Simulation summary

With r2SCAN, we obtain for CaCu2O4 [#88] a D_calc of 5.023 g/cm3, a ⟨dNN⟩ of 1.912 Å, an a-axis length of 5.705 Å, a length of lattice vector c of 9.392 Å and an average Ca-site bond length (8 nearest neighbors) of 2.439 Å.
Calculations on AgSb [P21/m] with PBEsol yield a D_calc of 8.851 g/cm3, a ⟨dNN⟩ of 2.874 Å, an a-axis length of 4.785 Å, a b-axis lattice constant of 3.270 Å, a length of lattice vector c of 5.687 Å and a lattice angle β of the conventional cell of 104.5 deg.
With r2SCAN, we obtain for ZrNi2Sn [#194] a D_calc of 8.578 g/cm3, a ⟨dNN⟩ of 2.611 Å, an a-axis length of 4.247 Å, a length of lattice vector c of 8.113 Å and an average Sn-site bond length (6 nearest neighbors) of 2.560 Å. Experiment gives ZrNi2Sn (MnCu2Al type (Heusler), Fm-3m) a density of 8.82 g/cm³ (X-ray density, X-ray powder diffraction).
With HSE06, we obtain for Cd7S4Te2Se [#44] a D_calc of 5.197 g/cm3, a ⟨dNN⟩ of 2.601 Å, an a-axis length of 4.324 Å, a b-axis lattice constant of 30.27 Å, a length of lattice vector c of 6.099 Å and an average distance d_avg from Se to the 4 nearest atoms of 2.653 Å.